Calculated properties

At the r2SCAN level, an O atom (bonded to 1 Ga and 3 Zn at 1.89 to 2.04 Å) in amorphous Ga-Zn oxide (Ga:Zn = 1:2) (defect-free, quenched sample 3) (remark: such values missed their lab check; a learned potential made the glass) shows a quadrupole coupling C_Q of ¹⁷O of -2.56 MHz and a field-gradient asymmetry η of 0.22. According to LAK on r²SCAN geometries, an O atom (bonded to 3 In and 1 Ga; 3.89 Å from the defect) at interstitial H (charge +1; as a hydroxyl; nearest metals Ga at 2.2 Å, Ga at 2.5 Å, In at 2.7 Å, In at 2.8 Å and Ga at 2.8 Å) in amorphous In-Ga oxide (In:Ga = 2:1) (remark: such values missed their lab check; a learned potential made the glass) has a quadrupole coupling C_Q of ¹⁷O of -3.51 MHz. At the LAK on r²SCAN geometries level, an O atom (bonded to 4 In; 3.07 Å from the defect) at an O vacancy with one H 4.0 Å away (charge -1; as H on metal; the missing O was bonded to 4 In; the metals nearest to the vacant site are In at 1.7 Å, In at 1.9 Å, In at 2.0 Å, Zn at 3.7 Å and Ga at 3.8 Å) in amorphous 4:1:1 indium-gallium-zinc oxide (remark: such values missed their lab check; a learned potential made the glass; metals trap two of the electrons, and in HSE06 such forms are almost never as stable as charge +1) shows a quadrupole coupling C_Q of ¹⁷O of 2.45 MHz. According to HSE06 on r²SCAN geometries, an O atom (bonded to 2 In and 2 Zn; 2.90 Å from the defect) at an O vacancy holding one H (charge +1; as H on metal; the missing O was bonded to 3 In and 1 Zn; nearest metals Zn at 1.9 Å, In at 2.1 Å, In at 2.2 Å, In at 2.8 Å and Zn at 3.0 Å) in amorphous In-Ga-Zn oxide (In:Ga:Zn = 5:1:3) (remark: such values missed their lab check; a learned potential made the glass) has a quadrupole coupling C_Q of ¹⁷O of 4.57 MHz. According to LAK on r²SCAN geometries, an O atom (bonded to 1 Ga and 3 Zn; 3.02 Å from the defect) at interstitial H (charge +1; as a hydroxyl; nearest metals Zn at 2.6 Å, Ga at 2.8 Å, In at 2.8 Å, In at 2.8 Å and Ga at 2.9 Å) in amorphous 2:1:3 indium-gallium-zinc oxide (remark: such values missed their lab check; a learned potential made the glass; includes a lasting rearrangement of the glass) has a quadrupole coupling C_Q of ¹⁷O of -1.69 MHz. At the HSE06 on r²SCAN geometries level, an O atom (bonded to 3 Ga at 1.86 to 1.99 Å) in amorphous Ga-Zn oxide (Ga:Zn = 5:1) (defect-free, quenched sample 5) (remark: such values missed their lab check; a learned potential made the glass) shows a quadrupole coupling C_Q of ¹⁷O of 5.87 MHz. At the HSE06 on r²SCAN geometries level, an O atom (bonded to 1 In, 1 Ga and 2 Zn; 3.29 Å from the defect) at an O vacancy holding one H (charge +1; as H on metal; the missing O was bonded to 2 In, 1 Ga and 1 Zn; nearest metals Ga at 1.9 Å, Zn at 2.1 Å, In at 2.3 Å, In at 2.7 Å and In at 3.2 Å) in amorphous 3:2:1 indium-gallium-zinc oxide (remark: such values missed their lab check; a learned potential made the glass) shows a quadrupole coupling C_Q of ¹⁷O of 2.14 MHz. According to r2SCAN, an O atom (bonded to 1 In, 1 Ga and 1 Zn; 2.73 Å from the defect) at an O vacancy holding one H (charge -1; as H on metal; the missing O was bonded to 1 In, 1 Ga and 1 Zn; nearest metals Ga at 1.8 Å, Zn at 2.1 Å, In at 2.6 Å, Zn at 3.0 Å and Ga at 3.2 Å) in amorphous 1:2:1 indium-gallium-zinc oxide (remark: such values missed their lab check; a learned potential made the glass; it may ionize in a larger cell; metals trap two of the electrons, and in HSE06 such forms are almost never as stable as charge +1) has a quadrupole coupling C_Q of ¹⁷O of 4.86 MHz and a field-gradient asymmetry η of 0.40. At the r2SCAN level, an O atom (bonded to 1 Ga and 2 Zn; 2.87 Å from the defect) at an O vacancy (charge 0; the missing O was bonded to 2 Ga and 2 Zn; nearest metals Ga at 1.6 Å, Ga at 1.8 Å, Zn at 2.5 Å, Zn at 2.6 Å and Zn at 2.8 Å) in amorphous Ga-Zn mixed oxide with a molar Ga-to-Zn ratio of 2:1 (remark: such values missed their lab check; a learned potential made the glass) shows a quadrupole coupling C_Q of ¹⁷O of 5.37 MHz and a field-gradient asymmetry η of 0.68. At the r2SCAN level, an O atom (bonded to 1 In and 3 Zn at 1.98 to 2.12 Å) in amorphous 1:1:4 indium-gallium-zinc oxide (non-defective cell, melt-quench realization 5) (remark: such values missed their lab check; a learned potential made the glass) shows a quadrupole coupling C_Q of ¹⁷O of -2.05 MHz and a field-gradient asymmetry η of 0.51. At the HSE06 on r²SCAN geometries level, an O atom (bonded to 4 In; 3.04 Å from the defect) at an O vacancy (charge 0; the missing O was bonded to 3 In; nearest metals In at 1.8 Å, In at 1.9 Å, In at 2.2 Å, Zn at 3.4 Å and Zn at 3.5 Å) in amorphous In-Zn mixed oxide with a molar In-to-Zn ratio of 5:1 (remark: such values missed their lab check; a learned potential made the glass; it may ionize in a larger cell; includes a lasting rearrangement of the glass) shows a quadrupole coupling C_Q of ¹⁷O of -2.11 MHz. At the r2SCAN level, an O atom (bonded to 1 In and 2 Ga at 1.79 to 2.18 Å) in amorphous In-Ga mixed oxide with a molar In-to-Ga ratio of 1:1 (non-defective cell, melt-quench realization 5) (remark: such values missed their lab check; a learned potential made the glass) shows a quadrupole coupling C_Q of ¹⁷O of 5.09 MHz and a field-gradient asymmetry η of 0.38. According to LAK on r²SCAN geometries, an O atom (bonded to 1 In and 2 Ga; to 1 In and 3 Ga without the defect; 2.88 Å from the defect) at interstitial H (charge -1; as a hydroxyl; nearest metals Ga at 2.3 Å, In at 2.5 Å, In at 2.5 Å, In at 2.8 Å and Ga at 3.1 Å) in amorphous In-Ga oxide (In:Ga = 1:2) (remark: such values missed their lab check; a learned potential made the glass; metals trap two of the electrons, and in HSE06 such forms are almost never as stable as charge +1; includes a lasting rearrangement of the glass) has a quadrupole coupling C_Q of ¹⁷O of 4.32 MHz. At the r2SCAN level, an O atom (bonded to 1 In, 1 Ga and 2 Zn; 2.57 Å from the defect) at interstitial H (charge -1; as H on metal; nearest metals In at 1.8 Å, Ga at 2.2 Å, Zn at 2.6 Å, Zn at 2.7 Å and Ga at 2.9 Å) in amorphous In-Ga-Zn oxide (In:Ga:Zn = 5:1:6) (remark: such values missed their lab check; a learned potential made the glass; usually not the lowest form at this charge) shows a quadrupole coupling C_Q of ¹⁷O of -4.03 MHz and a field-gradient asymmetry η of 0.53. According to r2SCAN, an O atom (bonded to 3 Ga at 1.84 to 1.98 Å) in amorphous 1:4:1 indium-gallium-zinc oxide (non-defective cell, melt-quench realization 8) (remark: such values missed their lab check; a learned potential made the glass) has a quadrupole coupling C_Q of ¹⁷O of 5.56 MHz and a field-gradient asymmetry η of 0.55. At the r2SCAN level, an O atom (bonded to 1 In and 2 Ga; 3.48 Å from the defect) at interstitial H (charge -1; as a hydroxyl; nearest metals Ga at 2.3 Å, Zn at 2.5 Å, In at 2.6 Å, Ga at 3.1 Å and In at 3.1 Å) in amorphous In-Ga-Zn oxide (In:Ga:Zn = 2:3:1) (remark: such values missed their lab check; a learned potential made the glass; metals trap two of the electrons, and in HSE06 such forms are almost never as stable as charge +1; includes a lasting rearrangement of the glass) shows a quadrupole coupling C_Q of ¹⁷O of 5.14 MHz and a field-gradient asymmetry η of 0.32.